First-principles data

PBEsol predicts that Si: silicon with 1 C, 2 O and 2 H added, structure fb5de0 has a total energy change from the initial state of -6.72 eV.

DFT-r2SCAN gives TiN: the TiN(001) surface with 3 O added, structure 1fcab8 a total energy change from the initial state of -4.34 eV.

DFT-r2SCAN predicts that GaN: GaN with 1 F, 1 O and 2 H added, and 1 Ga and 1 N removed, in charge state −1, structure 60b5c7 has a total energy change from the initial state of -0.64 eV.

DFT-r2SCAN gives Ge: germanium with 1 F and 1 Ge added, in charge state +1, structure e71005 a total energy change from the initial state of -1.44 eV.

DFT-r2SCAN gives HfO2: monoclinic HfO2 with 2 Al and 2 H added, and 2 Hf and 1 O removed, in charge state +2, structure 42f2a7 a total energy change from the initial state of 0.05 eV.

DFT-r2SCAN gives BN: monolayer hexagonal BN with 3 C and 1 O added, and 3 B removed, structure c0d05a a total energy change from the initial state of -3.54 eV.

DFT-r2SCAN gives InP: InP with 3 P removed, in charge state +1, structure b85b01 a total energy change from the initial state of -0.28 eV.

PBEsol gives MoS2: monolayer MoS2 with 1 C and 1 H added, and 3 S removed, structure 4fae08 a total energy change from the initial state of 0.60 eV.

DFT-r2SCAN gives Al2O3: α-Al2O3 with 3 H added, in charge state +1, structure 707ae8 a total energy change from the initial state of -2.90 eV.

PBEsol predicts that GaAs: GaAs with 1 Te added and 3 As removed, in charge state −1, structure b41fa1 has a total energy change from the initial state of -0.54 eV.

PBEsol gives SiO2: α-quartz with 1 Al, 1 C and 3 H added, and 2 Si removed, in charge state −1, structure c7435b a total energy change from the initial state of -0.09 eV.

PBEsol predicts that SiC: 4H-SiC with 2 C added, structure 763a81 has a total energy change from the initial state of 0.17 eV.

DFT-r2SCAN predicts that InSe: monolayer InSe with 1 Au and 2 O added, and 1 Se removed, structure 2388cd has a total energy change from the initial state of -2.95 eV.

PBEsol gives C: diamond with 3 C removed, in charge state −1, structure 0a1ef9 a total energy change from the initial state of 2.02 eV.

PBEsol predicts that AlN: AlN with 1 C, 1 Sc and 3 H added, and 1 Al removed, structure 70b07b has a total energy change from the initial state of -0.69 eV.